Simulation summary

According to GGA-PBEsol, Zr2AgC (zirconium silver carbide) (space group P63/mmc) has a ΔEf of -0.50 eV per atom.

According to HSE06@PBE, Bi4AsO4Br (space group C2/m) has a computed band gap of 0.64 eV.

At the GGA-PBE level, magnesium monoxide (MgO) (at 20 GPa) shows an average high-frequency dielectric constant of 3.108, a direction-averaged n(0) of 1.763 and a birefringence Δn (ne − no) of 0.000. Measurements on MgO (Fm-3m) at ambient pressure find an electronic permittivity of 3.01 (single crystal, two-oscillator Lorentz fit, IR reflectance dispersion analysis). Measurements on MgO (periclase, Fm-3m) at ambient pressure find a refractive index of 1.74 (visible light).

According to DFT-LDA, SrNbO2Se (space group P4/mmm) (at 5 GPa) has a computed band gap of 0.00 eV.

At the PBEsol+D3(BJ) level, alpha-beryllium monoxide shows a computed direct gap Eg,dir of 7.619 eV. Measurements on it find a band gap of 10.6 eV.

According to GGA-PBE, wurtzite InAs (space group P63mc) (-2% uniaxial strain along [1-100]) has a mean transverse normal strain of 0.550 %.

At the GGA-PBEsol level, a two-dimensional structure of Cd3Pb2SiCl18 shows a ΔEf of -0.93 eV per atom.

At the PW91 level, HfZr3O8 (space group P-4m2) (-0.8% biaxial strain in the (001) plane) shows a me* of 0.89 m_e.

According to PW91, scheelite-type lutetium vanadate (space group I41/a) has a ΔEf of -3.05 eV per atom.

At the optB88-vdW level, ordered WS1.25Se0.75 (space group P3m1) shows a computed direct gap Eg,dir of 1.360 eV.

According to PET-OMAD-S (machine-learned potential), Be2Hg3Zn3S8 (beryllium mercury zinc sulfide) (space group P3m1) has an elastic stiffness constant C44 of 24.57 GPa, a νH of 0.329, a polycrystalline longitudinal sound velocity of 4.340 km/s, a polycrystalline shear wave velocity of 2.192 km/s and a Debye temperature derived from elastic moduli of 269.7 K.

At the GGA-PBEsol level, Sr2Cu2SiGe (space group Pmm2) (-1% biaxial strain in the (001) plane) shows a distance from strontium to the furthest atom in its first coordination sphere of 3.365 angstrom and an out-of-plane strain normal to (001) of 0.965 %.

At the DFT-LDA level, Al4PAsSb2 (space group P3m1) shows a computed band gap of 0.35 eV.

According to rev-vdW-DF2, AuAlTeSe (space group P4/nmm) has a density of states within about 0.2 eV of the Fermi energy of 0.247 states/eV per atom.

At the PET-OMat-S (machine-learned potential) level, Fe5Ni intermetallic (space group P-6m2) shows a mean atomic volume of 10.4 Å³ per atom.

At the HSE level, Pd3PtSe4S4 (space group P-1) (-1.5% biaxial strain in the (001) plane) shows a computed band gap of 1.05 eV.

According to PET-OMAD-S (machine-learned potential), WSSe (space group P-3m1) (P-3m1 order with 15% unlike pairs) (remark: doubtful: it includes the strain energy of another functional's geometry) has an energy relative to the ordered P3m1 structure of 2.836 meV per atom.

According to GGA-PBE, In2NAs (space group P3m1) (remark: doubtful) has an average Fermi velocity of 3.177 10⁵ m/s.

According to GGA-PBEsol, ThRu2Sn2 (space group I4/mmm) (remark: without LO-TO splitting) has an ω_max(Γ) of 263 cm⁻¹.

At the PET-MAD-S 1.6 (machine-learned potential) level, rock-salt caesium iodide (+3% biaxial strain in the (001) plane, other dimensions held) shows a min. optical phonon freq. at Γ (imag. as negative) of 49.32 cm⁻¹.

According to PBE+D3(BJ), Al3Sb (aluminum antimonide) (space group I4/mmm) (remark: doubtful: differences from other cells or methods may come from unequal k-meshes, smearings or other settings; without LO-TO splitting) has an ω_max(Γ) of 232 cm⁻¹.

According to HSE03, rutile titanium(IV) oxide (space group P42/mnm) has a computed direct gap Eg,dir of 3.098 eV. Experiment gives it a smallest direct gap of 3.2 eV (rutile).

At the r²SCAN level, L21 Co2FeGe shows an average Fermi velocity of 9.859 10⁵ m/s and a highest spin magnetic moment among all atomic sites of 3.099 μ_B.

According to GGA-PBEsol, a two-dimensional structure of germanium(II) selenide (GeSe) has a computed band gap of 0.89 eV.

At the GGA-PBE level, Si6C5Ge (space group Cm) (-1.2% biaxial strain in the (001) plane) shows a lattice parameter along the a axis of 14.06 angstrom, a b of 3.134 angstrom, a lattice parameter c of 6.572 angstrom, a ρ of 3.548 g/cc, a mean NN distance of 1.932 angstrom and a min. Ge–1NN distance of 2.238 angstrom.

According to DFT-LDA, dizirconium silicide (Zr2Si) (space group I4/mcm) (+3% biaxial strain in the (001) plane) has a density of states within about 0.2 eV of the Fermi energy of 0.475 states/eV per atom.

At the r²SCAN level, YGa3 (space group Pm-3m) (remark: doubtful) shows an average Fermi velocity of 6.974 10⁵ m/s.

At the SCAN level, 2H-carborundum (space group P63mc) shows a computed band gap of 2.63 eV. Experiment gives it a band gap of 3.2 eV (2H).

According to HSE06@PBE, S2SiO6 (space group P21/c) (on the lattice of Se2SiO6) has a computed band gap of 6.85 eV.

According to GW (G₀W₀@PBE), CaB2SnO6 (space group R-3) (at 12 GPa) has a computed direct gap Eg,dir of 7.310 eV.

At the SevenNet-l3i5 (machine-learned potential) level, ordered AlP0.75As0.25 (space group Amm2) shows a bulk modulus B of 82 GPa.

According to PET-OMAD-S (machine-learned potential), NiAs-type titanium monosulphide has a min. optical phonon freq. at Γ (imag. as negative) of 238.3 cm⁻¹.